With r²SCAN+U, with Eu²⁺ and U = 5 eV, we obtain for EuCO3 (space group R3m) a position of the lowest empty 4f level by r2SCAN+U of 12.8 eV and a position of the highest filled 4f level by r2SCAN+U of 2.0 eV.
Calculations on SnP<sub>2</sub>Se<sub>6</sub> (space group R3) with rev-vdW-DF2 yield a net moment of 0.00 μB/atom.
With r²SCAN+rVV10, we obtain for AgVOF5 (space group Imm2) a volume of 13.5 Å³/atom.
With r²SCAN+U, we obtain for TcCrSr<sub>2</sub>O<sub>6</sub> (space group C2/m) a calculated band gap of 0.00 eV.
Calculations on SnAlSrH (space group P6<sub>3</sub>mc) with DFT (r2SCAN) yield an energy of formation of -0.46 eV/atom.
With r²SCAN+rVV10, we obtain for Be<sub>2</sub>Mn<sub>2</sub>CsAs<sub>3</sub> (space group R-3m) a largest atomic moment of 3.91 μB, a magnetisation of 0.00 T and a lead of parallel spins over the best other order of -298 meV per magnetic atom.
Calculations on RbGeTaS<sub>5</sub> (space group P-1) with r²SCAN+rVV10 yield an energy of formation of -1.01 eV/atom.
Calculations on CrPdKF<sub>6</sub> (space group C2) with r²SCAN+U yield a calculated least direct gap of 2.11 eV.
With DFT (r2SCAN), we obtain for NbCo3Pt4 (space group P4/mmm) a volume of 14.0 Å³/atom.
With DFT (r2SCAN), we obtain for PbPd<sub>2</sub>Gd<sub>2</sub> (space group P4/mbm) a calculated band gap of 0.00 eV.
With DFT (r2SCAN), we obtain for WLi<sub>2</sub>O<sub>4</sub> (space group Fd-3m) a calculated least direct gap of 5.27 eV.
With DFT (r2SCAN), we obtain for ThCaF<sub>6</sub> (space group Cmmm) an energy of formation of -4.38 eV/atom.
With r²SCAN+rVV10, we obtain for RbNi2AlO6 (space group P-31m) (no spin) a bulk modulus of 76 GPa.
Calculations on La4Cu3ReO12 (space group R3m) with hybrid DFT (HSE06) yield a band gap by HSE06 of 0.00 eV.
Calculations on V<sub>2</sub>RbOTe<sub>2</sub> (space group P4/mmm) with r²SCAN+rVV10 yield a largest atomic moment of 1.65 μB, a magnetisation of 0.00 T, a size of the spin polarisation at Fermi level of 0.0 % and a lead of parallel spins over the best other order of -192 meV per magnetic atom.
With DFT (r2SCAN), we obtain for Rh2O3 (space group Cmc21) (no spin) an energy of formation of -0.71 eV/atom. As measured, Rh2O3 (phase not stated) has a formation enthalpy of -383 kJ/mol (298 K).